First-principles data

r2SCAN+U predicts that CaThV2O8 (I-4) has a shear modulus of elasticity of 53 GPa and an elastic modulus of 139 GPa. r2SCAN gives hexagonal Bi1 Sc2 Se1 (P63/mmc) a shear modulus of elasticity of 46 GPa and an elastic modulus of 114 GPa. r2SCAN+rVV10 predicts that HgZn2Te3 (Cc) has a shear modulus of elasticity of 21 GPa and an elastic modulus of 54 GPa. r2SCAN gives rock-salt magnesium selenide (Fm-3m) a shear modulus of elasticity of 47 GPa and an elastic modulus of 113 GPa. r2SCAN gives rhombohedral Ba1 O8 Sc2 Si2 (R-3) a shear modulus of elasticity of 46 GPa and an elastic modulus of 112 GPa. r2SCAN+rVV10 gives Ni4Bi3 (Cmcm) a shear modulus of elasticity of 40 GPa and an elastic modulus of 107 GPa. r2SCAN predicts that Cs3InSb2 (C2/m) has a shear modulus of elasticity of 4 GPa and an elastic modulus of 11 GPa. r2SCAN gives monoclinic Hf4 O16 Sn3 Ti1 (P2) a shear modulus of elasticity of 83 GPa and an elastic modulus of 218 GPa. r2SCAN+rVV10 predicts that tetragonal In2 Nb5 Zr1 (P-4m2) has a shear modulus of elasticity of 22 GPa and an elastic modulus of 63 GPa. r2SCAN+rVV10 gives cubic Sb3 Sc4 Sn1 (Pm-3m) a shear modulus of elasticity of 32 GPa and an elastic modulus of 84 GPa. r2SCAN predicts that tetragonal Ag1 Hg2 In1 S4 (I-42m) has a shear modulus of elasticity of 15 GPa and an elastic modulus of 40 GPa. PBEsol gives orthorhombic Mo1 N8 Sc7 (Cmmm) a shear modulus of elasticity of 175 GPa and an elastic modulus of 421 GPa. r2SCAN+rVV10 predicts that triclinic Ge4 S6 Th1 (P-1) has a shear modulus of elasticity of 13 GPa and an elastic modulus of 31 GPa. r2SCAN predicts that tetragonal Ba1 La2 Mn1 N5 (I4/mcm) has a shear modulus of elasticity of 63 GPa and an elastic modulus of 161 GPa. r2SCAN+rVV10 predicts that rhombohedral Cs1 Rb2 Re4 Te10 Tl1 (R3) has a shear modulus of elasticity of 9 GPa and an elastic modulus of 24 GPa. r2SCAN predicts that cubic Be1 Mg3 S4 (P-43m) has a shear modulus of elasticity of 27 GPa and an elastic modulus of 73 GPa.